Computed values

RbMg$_2$AsSe [I$\bar{4}$m2] | r2SCAN meta-GGA | enthalpy of formation: -0.9 eV per atom
NdGdV$_2$O$_6$ [P4/mmm] | DFT (PBE) | enthalpy of formation: -2.8 eV per atom
Zn4Hg2SeSTe4 [C2] | revTPSS (remark: doubtful: it includes the strain energy of another functional's geometry) | enthalpy of formation: -0.3 eV per atom
MgHg7O8 [P3m1] | DFT (PBEsol) | enthalpy of formation: -0.5 eV per atom